Relaxed structures from a DFT study of Ru at the Σ5 (210)[001] symmetric tilt grain boundary in bcc W

They can include metastable forms and reference structures, such as a clean host or a free molecule. Learned potentials proposed many of the starting structures, and made any amorphous part.

A periodic cell (1 Ru and 145 W atoms), relaxed in r2SCAN with the first 21 atoms held:
146
Lattice="12.676 0 0 0 7.0861 0 0 0 26.4684" pbc="T T T"
W 3.169 1.642 0
W 10.769 1.749 0.143
W 0.669 1.755 0.319
W 5.544 4.136 1.034
W 2.366 4.169 1.057
W 8.754 4.179 1.052
W 11.907 4.211 1.064
W 7.132 6.47 1.429
W 4.016 6.428 1.463
W 10.299 6.393 1.517
W 0.834 6.362 1.565
W 5.504 6.362 24.903
W 2.322 6.428 25.006
W 8.715 6.393 24.951
W 11.882 6.47 25.039
W 0.794 4.136 25.435
W 3.972 4.169 25.412
W 7.107 4.211 25.404
W 10.26 4.179 25.416
W 5.669 1.755 26.15
W 8.245 1.749 26.325
W 5.562 1.442 2.298
W 8.786 1.415 2.396
W 2.384 1.394 2.487
W 11.902 1.379 2.522
W 0.8 3.527 3.14
W 3.967 3.542 3.107
W 7.159 3.546 3.095
W 10.336 3.541 3.125
W 5.569 5.697 3.709
W 8.736 5.691 3.744
W 2.394 5.677 3.767
W 11.901 5.676 3.787
W 0.808 0.691 4.536
W 3.991 0.694 4.486
W 7.148 0.7 4.463
W 10.312 0.695 4.517
W 2.394 2.83 5.24
W 5.565 2.834 5.195
W 8.733 2.833 5.215
W 11.899 2.835 5.262
W 0.808 4.961 5.918
W 3.981 4.96 5.888
W 7.146 4.962 5.88
W 10.314 4.963 5.908
W 2.391 7.076 6.625
W 5.565 7.08 6.593
W 8.731 7.081 6.609
W 11.896 7.075 6.657
W 3.979 2.106 7.339
W 7.144 2.108 7.332
W 0.805 2.11 7.364
W 10.311 2.112 7.356
W 2.397 4.242 8.02
W 5.561 4.235 7.988
W 8.722 4.243 8.008
W 11.897 4.241 8.053
W 3.965 6.38 8.721
W 7.15 6.38 8.713
W 0.802 6.377 8.773
W 10.313 6.378 8.767
W 2.389 1.38 9.485
W 5.558 1.365 9.487
W 8.724 1.382 9.478
W 11.893 1.373 9.534
W 0.817 3.536 10.132
W 3.988 3.521 10.11
W 7.123 3.522 10.106
W 10.293 3.536 10.127
Ru 5.557 5.65 10.649
W 2.45 5.676 10.793
W 8.668 5.678 10.778
W 11.894 5.636 10.948
W 0.779 0.636 11.788
W 10.329 0.642 11.783
W 3.953 0.723 11.774
W 7.16 0.732 11.766
W 2.416 2.909 12.167
W 5.551 2.905 12.165
W 8.686 2.924 12.165
W 11.888 2.955 12.194
W 4.264 5.375 13.001
W 6.857 5.384 12.969
W 1.767 5.378 13.308
W 9.346 5.406 13.294
W 11.89 5.339 13.558
W 0.771 2.903 14.289
W 10.312 2.911 14.286
W 3.935 2.982 14.266
W 7.147 2.993 14.261
W 5.541 0.631 14.626
W 2.402 0.703 14.703
W 8.67 0.701 14.692
W 11.873 0.74 14.794
W 3.905 5.683 15.577
W 7.152 5.68 15.559
W 0.773 5.719 15.735
W 10.297 5.717 15.732
W 2.344 3.56 16.341
W 5.532 3.56 16.32
W 8.724 3.562 16.335
W 11.874 3.572 16.366
W 3.946 1.409 16.947
W 7.114 1.41 16.936
W 0.779 1.423 17.007
W 10.287 1.423 17
W 2.369 6.404 17.728
W 5.53 6.399 17.68
W 8.693 6.406 17.718
W 11.873 6.406 17.763
W 3.943 4.264 18.428
W 7.116 4.264 18.419
W 0.778 4.264 18.484
W 10.286 4.265 18.476
W 2.362 2.132 19.123
W 5.527 2.13 19.095
W 8.697 2.133 19.113
W 11.869 2.133 19.146
W 3.944 0.01 19.823
W 7.109 0.01 19.811
W 0.778 0.018 19.88
W 10.285 0.017 19.864
W 5.527 4.978 20.545
W 2.36 4.979 20.575
W 8.697 4.982 20.563
W 11.869 4.982 20.593
W 3.943 2.847 21.22
W 7.11 2.848 21.203
W 0.775 2.85 21.277
W 10.278 2.849 21.258
W 5.525 0.704 21.929
W 2.349 0.71 21.978
W 8.699 0.708 21.954
W 11.867 0.715 22.006
W 3.943 5.689 22.696
W 7.109 5.684 22.679
W 10.28 5.701 22.726
W 0.773 5.71 22.759
W 5.538 3.537 23.326
W 8.677 3.551 23.343
W 2.372 3.553 23.358
W 11.857 3.556 23.372
W 7.109 1.386 23.944
W 3.954 1.401 23.98
W 10.227 1.419 24.072
W 0.778 1.448 24.17

A periodic cell (1 Ru and 145 W atoms), relaxed in r2SCAN with the first 21 atoms held:
146
Lattice="12.676 0 0 0 7.0861 0 0 0 26.4684" pbc="T T T"
W 3.169 1.642 0
W 10.769 1.749 0.143
W 0.669 1.755 0.319
W 5.544 4.136 1.034
W 2.366 4.169 1.057
W 8.754 4.179 1.052
W 11.907 4.211 1.064
W 7.132 6.47 1.429
W 4.016 6.428 1.463
W 10.299 6.393 1.517
W 0.834 6.362 1.565
W 5.504 6.362 24.903
W 2.322 6.428 25.006
W 8.715 6.393 24.951
W 11.882 6.47 25.039
W 0.794 4.136 25.435
W 3.972 4.169 25.412
W 7.107 4.211 25.404
W 10.26 4.179 25.416
W 5.669 1.755 26.15
W 8.245 1.749 26.325
W 5.563 1.446 2.3
W 8.788 1.419 2.398
W 2.384 1.398 2.488
W 11.905 1.384 2.525
W 0.802 3.534 3.14
W 3.968 3.549 3.107
W 10.339 3.547 3.123
W 7.161 3.552 3.096
W 5.571 5.704 3.708
W 8.739 5.697 3.746
W 2.398 5.684 3.769
W 11.906 5.681 3.789
W 0.813 0.699 4.534
W 3.993 0.705 4.484
W 7.152 0.709 4.46
W 10.316 0.703 4.514
W 2.396 2.839 5.242
W 5.569 2.843 5.188
W 8.738 2.843 5.213
W 11.906 2.842 5.265
W 0.814 4.973 5.919
W 3.985 4.973 5.884
W 7.153 4.975 5.875
W 10.32 4.974 5.903
W 2.396 0.003 6.635
W 5.568 0.009 6.584
W 8.737 0.009 6.611
W 11.905 0.001 6.66
W 3.983 2.124 7.332
W 7.152 2.125 7.318
W 0.811 2.122 7.366
W 10.318 2.126 7.351
W 2.402 4.249 8.02
W 5.567 4.252 7.976
W 8.736 4.255 8.002
W 11.902 4.25 8.05
W 3.978 6.395 8.723
W 7.151 6.397 8.704
W 0.812 6.392 8.776
W 10.33 6.393 8.758
W 2.379 1.395 9.52
W 5.562 1.413 9.456
W 8.739 1.408 9.479
W 11.915 1.388 9.555
W 3.992 3.55 10.113
W 0.821 3.556 10.131
W 7.135 3.559 10.099
W 10.31 3.55 10.134
W 5.559 5.713 10.71
W 2.44 5.685 10.81
W 8.72 5.696 10.757
W 11.921 5.66 10.932
W 3.91 0.697 11.712
W 7.169 0.725 11.671
W 10.403 0.658 11.778
Ru 0.783 0.508 12.172
W 2.397 2.919 12.169
W 5.555 2.881 12.166
W 8.708 2.922 12.171
W 11.896 2.983 12.189
W 6.966 5.333 12.929
W 4.377 5.338 13.064
W 9.467 5.437 13.243
W 1.851 5.338 13.347
W 11.973 5.331 13.561
W 0.77 2.883 14.292
W 3.917 2.907 14.272
W 7.136 2.942 14.263
W 10.32 2.91 14.278
W 5.541 0.612 14.67
W 2.37 0.694 14.738
W 8.671 0.667 14.712
W 11.871 0.725 14.762
W 7.126 5.645 15.537
W 3.885 5.668 15.611
W 0.775 5.7 15.749
W 10.293 5.694 15.72
W 2.339 3.538 16.348
W 5.519 3.536 16.32
W 8.713 3.541 16.334
W 11.873 3.55 16.365
W 7.106 1.384 16.936
W 0.772 1.407 17.013
W 3.943 1.391 16.971
W 10.277 1.406 17
W 2.363 6.387 17.742
W 5.524 6.379 17.688
W 8.686 6.386 17.716
W 11.864 6.391 17.763
W 3.938 4.247 18.435
W 7.109 4.245 18.416
W 0.771 4.246 18.491
W 10.28 4.25 18.471
W 2.355 2.117 19.132
W 5.523 2.116 19.102
W 8.694 2.119 19.114
W 11.862 2.119 19.147
W 3.939 7.082 19.834
W 7.107 7.081 19.812
W 0.77 0.004 19.884
W 10.279 0.003 19.863
W 5.524 4.966 20.548
W 2.356 4.967 20.58
W 8.693 4.969 20.564
W 11.864 4.97 20.593
W 3.94 2.836 21.225
W 7.107 2.839 21.205
W 0.769 2.84 21.282
W 10.274 2.838 21.257
W 5.524 0.695 21.932
W 2.345 0.701 21.983
W 8.696 0.699 21.954
W 11.862 0.706 22.007
W 3.941 5.682 22.698
W 7.108 5.678 22.68
W 10.277 5.694 22.725
W 0.768 5.703 22.761
W 5.537 3.531 23.328
W 8.675 3.545 23.345
W 2.37 3.547 23.362
W 11.854 3.55 23.374
W 7.109 1.381 23.945
W 3.953 1.398 23.981
W 10.226 1.415 24.072
W 0.775 1.444 24.171

A slab (1 Ru and 146 W atoms), relaxed in r2SCAN with the first 21 atoms held:
147
Lattice="12.676 0 0 0 7.0861 0 0 0 38.6" pbc="T T F"
W 5.509 6.376 17.733
W 2.324 6.441 17.822
W 8.72 6.402 17.778
W 11.882 6.481 17.849
W 0.792 4.147 18.247
W 3.969 4.187 18.225
W 7.107 4.219 18.223
W 10.26 4.182 18.231
W 5.672 1.766 18.973
W 8.247 1.747 19.135
W 3.168 1.678 19.284
W 10.762 1.746 19.426
W 0.662 1.762 19.589
W 5.533 4.149 20.318
W 2.357 4.187 20.337
W 8.745 4.184 20.334
W 11.898 4.22 20.34
W 4.002 6.439 20.74
W 7.122 6.482 20.714
W 0.82 6.38 20.831
W 10.286 6.406 20.784
W 2.315 4.888 6.498
W 11.897 4.889 6.499
W 0.768 2.865 7.104
W 3.87 2.883 7.124
W 10.344 2.883 7.126
W 7.111 2.753 7.166
W 2.369 0.748 7.742
W 11.845 0.75 7.747
W 5.526 0.805 7.741
W 8.691 0.804 7.744
W 0.769 5.675 8.385
W 3.94 5.684 8.373
W 10.276 5.683 8.377
W 7.108 5.754 8.457
W 5.527 3.577 9.098
W 8.689 3.576 9.102
W 2.354 3.545 9.159
W 11.861 3.547 9.162
W 0.769 1.4 9.837
W 3.947 1.422 9.826
W 7.109 1.432 9.847
W 10.268 1.422 9.831
W 5.531 6.384 10.514
W 8.686 6.384 10.518
W 2.364 6.379 10.551
W 11.849 6.38 10.556
W 3.946 4.267 11.245
W 0.768 4.272 11.271
W 7.109 4.262 11.251
W 10.27 4.267 11.254
W 5.521 2.139 11.944
W 8.697 2.14 11.949
W 2.348 2.136 11.966
W 11.865 2.138 11.97
W 7.112 0.01 12.647
W 0.766 0.018 12.689
W 3.929 0.013 12.656
W 10.286 0.016 12.669
W 2.349 4.983 13.395
W 5.522 4.988 13.37
W 8.697 4.989 13.38
W 11.864 4.984 13.402
W 3.935 2.858 14.046
W 7.109 2.858 14.032
W 0.768 2.858 14.088
W 10.279 2.859 14.067
W 2.342 0.714 14.797
W 5.521 0.712 14.758
W 8.703 0.714 14.775
W 11.864 0.719 14.816
W 3.937 5.698 15.517
W 7.11 5.695 15.503
W 10.28 5.708 15.538
W 0.767 5.717 15.569
W 5.536 3.55 16.15
W 2.37 3.559 16.175
W 8.675 3.561 16.162
W 11.854 3.561 16.184
W 3.955 1.411 16.802
W 7.11 1.399 16.758
W 10.23 1.431 16.883
W 0.779 1.456 16.979
W 5.547 1.456 21.584
W 8.775 1.432 21.678
W 2.374 1.414 21.765
W 11.896 1.402 21.801
W 0.793 3.55 22.412
W 3.957 3.564 22.392
W 7.148 3.56 22.376
W 10.329 3.563 22.403
W 2.391 5.701 23.044
W 5.56 5.718 22.997
W 8.724 5.71 23.022
W 11.895 5.698 23.057
W 7.138 0.72 23.749
W 0.808 0.716 23.808
W 3.986 0.715 23.766
W 10.302 0.714 23.785
W 2.394 2.86 24.52
W 5.559 2.859 24.478
W 8.724 2.859 24.493
W 11.895 2.862 24.529
W 0.808 4.987 25.187
W 3.98 4.987 25.177
W 7.138 4.982 25.156
W 10.306 4.989 25.183
W 2.398 0.012 25.904
W 5.563 0.021 25.883
W 8.715 0.016 25.883
W 11.895 0.017 25.915
W 0.807 2.146 26.626
W 3.978 2.136 26.605
W 7.14 2.145 26.596
W 10.304 2.137 26.607
W 2.389 4.271 27.317
W 5.556 4.265 27.297
W 8.724 4.274 27.3
W 11.9 4.267 27.316
W 0.8 6.382 28.031
W 3.961 6.387 28.036
W 7.144 6.389 27.986
W 10.323 6.386 28.03
W 2.376 1.424 28.729
W 8.737 1.414 28.721
W 11.905 1.431 28.745
W 5.553 1.411 28.761
W 3.966 3.537 29.432
W 7.146 3.544 29.42
W 10.316 3.548 29.41
W 0.797 3.589 29.46
W 5.561 5.659 30.126
W 2.371 5.708 30.171
W 8.731 5.684 30.153
W 11.906 5.711 30.172
W 0.807 0.818 30.801
W 10.32 0.795 30.837
W 7.167 0.718 30.866
W 3.95 0.757 30.903
W 2.441 2.885 31.455
W 8.699 2.874 31.488
W 11.831 2.902 31.452
W 5.589 2.881 31.551
W 4.059 4.941 32.079
W 7.12 4.92 32.134
W 10.227 4.928 32.055
Ru 5.6 7.016 32.643

A slab (1 Ru and 145 W atoms), relaxed in r2SCAN with the first 21 atoms held:
146
Lattice="12.676 0 0 0 7.0861 0 0 0 38.6" pbc="T T F"
W 5.509 6.376 17.733
W 2.324 6.441 17.822
W 8.72 6.402 17.778
W 11.882 6.481 17.849
W 0.792 4.147 18.247
W 3.969 4.187 18.225
W 7.107 4.219 18.223
W 10.26 4.182 18.231
W 5.672 1.766 18.973
W 8.247 1.747 19.135
W 3.168 1.678 19.284
W 10.762 1.746 19.426
W 0.662 1.762 19.589
W 5.533 4.149 20.318
W 2.357 4.187 20.337
W 8.745 4.184 20.334
W 11.898 4.22 20.34
W 4.002 6.439 20.74
W 7.122 6.482 20.714
W 0.82 6.38 20.831
W 10.286 6.406 20.784
W 2.348 4.831 6.474
W 11.929 4.907 6.504
Ru 5.493 4.862 6.593
W 0.796 2.866 7.088
W 3.893 2.861 7.086
W 7.065 2.875 7.133
W 10.338 2.9 7.125
W 2.353 0.733 7.741
W 5.539 0.776 7.712
W 11.838 0.766 7.732
W 8.701 0.798 7.751
W 0.77 5.676 8.39
W 3.915 5.703 8.384
W 7.155 5.726 8.371
W 10.267 5.708 8.384
W 5.522 3.55 9.137
W 8.693 3.589 9.111
W 2.356 3.541 9.164
W 11.861 3.547 9.155
W 0.764 1.406 9.834
W 3.946 1.413 9.818
W 7.116 1.428 9.817
W 10.273 1.427 9.831
W 5.535 6.381 10.507
W 8.698 6.383 10.53
W 11.852 6.381 10.544
W 2.351 6.378 10.57
W 7.112 4.27 11.236
W 0.767 4.27 11.271
W 3.942 4.271 11.25
W 10.274 4.272 11.258
W 5.523 2.136 11.943
W 8.698 2.144 11.945
W 2.349 2.137 11.966
W 11.864 2.136 11.969
W 7.112 0.014 12.643
W 0.765 0.02 12.69
W 3.93 0.015 12.657
W 10.285 0.019 12.668
W 2.349 4.981 13.401
W 5.523 4.988 13.368
W 8.697 4.989 13.386
W 11.864 4.986 13.4
W 3.937 2.857 14.047
W 7.109 2.861 14.028
W 0.768 2.859 14.088
W 10.278 2.861 14.067
W 2.343 0.714 14.797
W 5.522 0.712 14.758
W 8.702 0.716 14.773
W 11.864 0.719 14.819
W 3.938 5.698 15.516
W 7.11 5.695 15.502
W 10.28 5.71 15.537
W 0.767 5.717 15.57
W 5.537 3.55 16.148
W 2.37 3.558 16.178
W 8.676 3.56 16.163
W 11.854 3.563 16.184
W 3.957 1.41 16.801
W 7.11 1.4 16.758
W 10.229 1.431 16.882
W 0.779 1.456 16.979
W 5.546 1.459 21.585
W 8.775 1.434 21.68
W 2.374 1.415 21.764
W 11.896 1.403 21.803
W 0.793 3.55 22.411
W 3.958 3.568 22.394
W 7.148 3.562 22.375
W 10.328 3.566 22.405
W 2.392 5.703 23.047
W 5.561 5.722 22.995
W 8.724 5.713 23.026
W 11.894 5.699 23.06
W 0.808 0.717 23.809
W 3.987 0.717 23.762
W 7.14 0.725 23.75
W 10.302 0.715 23.784
W 2.392 2.862 24.518
W 5.56 2.864 24.477
W 8.726 2.863 24.495
W 11.896 2.864 24.533
W 0.806 4.989 25.182
W 3.979 4.994 25.18
W 7.14 4.987 25.153
W 10.307 4.996 25.19
W 2.397 0.018 25.909
W 5.565 0.022 25.879
W 8.716 0.021 25.893
W 11.895 0.017 25.918
W 0.807 2.149 26.62
W 3.979 2.134 26.597
W 10.307 2.134 26.604
W 7.141 2.151 26.601
W 2.392 4.275 27.313
W 5.562 4.274 27.297
W 8.722 4.275 27.303
W 11.897 4.274 27.32
W 0.807 6.389 28.014
W 3.978 6.39 28.05
W 7.141 6.387 27.995
W 10.308 6.39 28.058
W 2.388 1.426 28.738
W 5.565 1.425 28.727
W 8.719 1.425 28.731
W 11.9 1.425 28.743
W 0.806 3.591 29.442
W 3.977 3.555 29.398
W 7.143 3.591 29.429
W 10.31 3.554 29.403
W 2.396 5.698 30.184
W 5.557 5.695 30.178
W 8.729 5.696 30.181
W 11.892 5.697 30.188
W 0.805 0.778 30.804
W 3.976 0.819 30.849
W 7.143 0.774 30.788
W 10.311 0.818 30.856
W 2.41 2.871 31.44
W 5.546 2.869 31.435
W 8.74 2.868 31.439
W 11.878 2.87 31.443
W 3.981 4.888 32.028
W 10.307 4.887 32.03

A slab (1 Ru and 146 W atoms), relaxed in r2SCAN with the first 21 atoms held:
147
Lattice="12.676 0 0 0 7.0861 0 0 0 38.6" pbc="T T F"
W 5.509 6.376 17.733
W 2.324 6.441 17.822
W 8.72 6.402 17.778
W 11.882 6.481 17.849
W 0.792 4.147 18.247
W 3.969 4.187 18.225
W 7.107 4.219 18.223
W 10.26 4.182 18.231
W 5.672 1.766 18.973
W 8.247 1.747 19.135
W 3.168 1.678 19.284
W 10.762 1.746 19.426
W 0.662 1.762 19.589
W 5.533 4.149 20.318
W 2.357 4.187 20.337
W 8.745 4.184 20.334
W 11.898 4.22 20.34
W 4.002 6.439 20.74
W 7.122 6.482 20.714
W 0.82 6.38 20.831
W 10.286 6.406 20.784
W 11.866 4.83 6.475
W 2.283 4.907 6.502
Ru 8.728 4.865 6.594
W 0.741 2.865 7.089
W 3.876 2.9 7.123
W 7.155 2.875 7.134
W 10.321 2.859 7.089
W 11.861 0.734 7.747
W 2.377 0.763 7.727
W 5.516 0.798 7.749
W 8.677 0.775 7.714
W 0.768 5.675 8.39
W 3.949 5.708 8.381
W 7.062 5.726 8.372
W 10.301 5.702 8.388
W 8.694 3.549 9.14
W 5.523 3.589 9.107
W 2.353 3.545 9.153
W 11.858 3.543 9.168
W 0.773 1.406 9.834
W 3.942 1.426 9.826
W 7.103 1.428 9.817
W 10.27 1.413 9.823
W 2.361 6.38 10.539
W 5.52 6.382 10.527
W 8.683 6.381 10.51
W 11.862 6.378 10.575
W 3.941 4.271 11.249
W 7.106 4.27 11.236
W 0.769 4.27 11.271
W 10.273 4.271 11.259
W 5.521 2.143 11.939
W 8.696 2.136 11.948
W 2.348 2.134 11.965
W 11.863 2.139 11.971
W 7.111 0.014 12.643
W 0.766 0.019 12.691
W 3.931 0.016 12.655
W 10.286 0.018 12.671
W 2.349 4.985 13.393
W 5.521 4.987 13.376
W 8.696 4.989 13.378
W 11.864 4.981 13.408
W 3.937 2.859 14.045
W 7.109 2.861 14.028
W 0.767 2.859 14.089
W 10.278 2.859 14.068
W 2.342 0.714 14.8
W 5.522 0.713 14.756
W 8.702 0.714 14.774
W 11.863 0.719 14.816
W 3.938 5.7 15.516
W 7.109 5.695 15.502
W 10.28 5.708 15.537
W 0.766 5.718 15.57
W 5.536 3.549 16.151
W 2.37 3.561 16.175
W 8.675 3.561 16.16
W 11.855 3.559 16.188
W 3.956 1.411 16.801
W 7.11 1.4 16.757
W 10.229 1.429 16.883
W 0.78 1.457 16.979
W 5.547 1.457 21.583
W 8.775 1.431 21.678
W 2.373 1.414 21.765
W 11.896 1.402 21.804
W 0.793 3.55 22.413
W 3.957 3.563 22.391
W 7.148 3.56 22.375
W 10.329 3.562 22.403
W 2.391 5.702 23.046
W 5.56 5.719 22.993
W 8.724 5.71 23.025
W 11.895 5.697 23.059
W 7.14 0.72 23.747
W 0.807 0.716 23.808
W 3.986 0.716 23.765
W 10.302 0.714 23.786
W 2.392 2.861 24.519
W 5.559 2.859 24.475
W 8.725 2.859 24.493
W 11.895 2.863 24.534
W 0.806 4.989 25.188
W 3.978 4.987 25.174
W 7.14 4.981 25.154
W 10.308 4.989 25.184
W 2.397 0.017 25.909
W 5.563 0.019 25.876
W 8.717 0.018 25.89
W 11.894 0.017 25.918
W 0.806 2.145 26.627
W 3.979 2.136 26.605
W 7.14 2.141 26.594
W 10.305 2.136 26.611
W 2.387 4.271 27.313
W 5.557 4.269 27.294
W 8.725 4.271 27.3
W 11.9 4.271 27.32
W 0.806 6.384 28.036
W 3.965 6.384 28.031
W 7.14 6.381 27.98
W 10.319 6.384 28.038
W 2.384 1.431 28.742
W 5.556 1.407 28.736
W 8.726 1.408 28.741
W 11.903 1.431 28.747
W 7.141 3.541 29.397
W 3.974 3.551 29.415
W 10.311 3.55 29.42
W 0.805 3.595 29.459
W 2.375 5.714 30.174
W 5.562 5.681 30.166
W 8.722 5.682 30.168
W 11.91 5.714 30.177
W 7.143 0.741 30.817
W 0.803 0.821 30.815
W 3.945 0.768 30.845
W 10.339 0.767 30.853
W 2.448 2.905 31.449
W 5.578 2.87 31.483
W 8.705 2.871 31.486
W 11.838 2.905 31.451
W 7.14 4.798 32.107
W 4.056 4.938 32.059
W 10.23 4.939 32.061

A slab (1 Ru and 145 W atoms), relaxed in r2SCAN with the first 21 atoms held:
146
Lattice="12.676 0 0 0 7.0861 0 0 0 38.6" pbc="T T F"
W 5.509 6.376 17.733
W 2.324 6.441 17.822
W 8.72 6.402 17.778
W 11.882 6.481 17.849
W 0.792 4.147 18.247
W 3.969 4.187 18.225
W 7.107 4.219 18.223
W 10.26 4.182 18.231
W 5.672 1.766 18.973
W 8.247 1.747 19.135
W 3.168 1.678 19.284
W 10.762 1.746 19.426
W 0.662 1.762 19.589
W 5.533 4.149 20.318
W 2.357 4.187 20.337
W 8.745 4.184 20.334
W 11.898 4.22 20.34
W 4.002 6.439 20.74
W 7.122 6.482 20.714
W 0.82 6.38 20.831
W 10.286 6.406 20.784
W 2.316 4.889 6.497
W 11.898 4.89 6.498
W 0.769 2.866 7.104
W 3.87 2.884 7.123
W 10.345 2.884 7.125
W 7.111 2.753 7.166
W 2.369 0.749 7.742
W 5.527 0.806 7.74
W 8.691 0.805 7.743
W 11.846 0.751 7.746
W 0.769 5.676 8.385
W 3.94 5.684 8.372
W 10.276 5.684 8.376
W 7.108 5.755 8.456
W 5.527 3.578 9.097
W 8.69 3.577 9.101
W 2.354 3.546 9.158
W 11.861 3.548 9.161
W 0.769 1.401 9.836
W 3.948 1.423 9.825
W 7.11 1.433 9.846
W 10.268 1.423 9.831
W 2.365 6.38 10.55
W 5.532 6.385 10.514
W 8.687 6.385 10.517
W 11.85 6.381 10.555
W 3.946 4.268 11.245
W 0.768 4.273 11.271
W 7.11 4.262 11.25
W 10.27 4.268 11.253
W 5.522 2.14 11.943
W 8.697 2.14 11.949
W 2.348 2.137 11.965
W 11.866 2.139 11.97
W 7.112 0.011 12.647
W 0.766 0.019 12.688
W 3.929 0.014 12.655
W 10.287 0.016 12.669
W 2.349 4.984 13.394
W 5.522 4.988 13.37
W 8.697 4.989 13.379
W 11.864 4.985 13.402
W 3.936 2.859 14.045
W 7.109 2.859 14.032
W 0.768 2.858 14.087
W 10.28 2.86 14.067
W 2.342 0.714 14.796
W 5.521 0.712 14.758
W 8.703 0.714 14.775
W 11.864 0.719 14.815
W 3.937 5.699 15.516
W 7.11 5.696 15.503
W 10.281 5.709 15.537
W 0.767 5.718 15.569
W 5.537 3.55 16.149
W 2.37 3.56 16.175
W 8.675 3.562 16.162
W 11.854 3.561 16.184
W 3.955 1.412 16.801
W 7.11 1.4 16.758
W 10.23 1.431 16.882
W 0.779 1.456 16.979
W 5.547 1.458 21.585
W 8.775 1.433 21.68
W 2.374 1.415 21.764
W 11.896 1.403 21.804
W 0.793 3.551 22.413
W 3.958 3.566 22.391
W 7.148 3.562 22.375
W 10.329 3.564 22.403
W 2.392 5.704 23.048
W 5.561 5.721 22.994
W 8.723 5.712 23.026
W 11.894 5.699 23.061
W 7.14 0.725 23.75
W 0.807 0.717 23.808
W 3.987 0.718 23.763
W 10.302 0.716 23.785
W 2.393 2.862 24.52
W 5.56 2.863 24.476
W 8.725 2.863 24.494
W 11.895 2.864 24.535
W 0.807 4.99 25.187
W 3.978 4.991 25.173
W 7.14 4.986 25.154
W 10.308 4.993 25.183
W 2.396 0.019 25.91
W 5.564 0.024 25.877
W 8.717 0.022 25.891
W 11.895 0.018 25.919
W 0.807 2.148 26.625
W 3.978 2.139 26.601
W 7.141 2.15 26.599
W 10.307 2.139 26.608
W 2.388 4.275 27.316
W 5.559 4.276 27.296
W 8.724 4.277 27.302
W 11.9 4.274 27.322
W 0.806 6.387 28.03
W 3.964 6.387 28.031
W 7.141 6.384 27.99
W 10.322 6.388 28.038
W 2.384 1.43 28.741
W 5.559 1.419 28.734
W 8.724 1.419 28.738
W 11.904 1.43 28.746
W 3.978 3.552 29.408
W 7.142 3.561 29.413
W 10.307 3.551 29.412
W 0.806 3.594 29.46
W 2.383 5.708 30.187
W 5.541 5.711 30.16
W 8.744 5.712 30.162
W 11.903 5.708 30.19
W 7.143 0.746 30.811
W 0.804 0.805 30.812
W 3.959 0.777 30.848
W 10.327 0.776 30.855
W 2.45 2.898 31.446
W 11.837 2.898 31.449
W 5.574 2.866 31.465
W 8.71 2.865 31.468
Ru 7.141 4.816 32.027
W 4.047 4.91 32.048
W 10.239 4.91 32.049
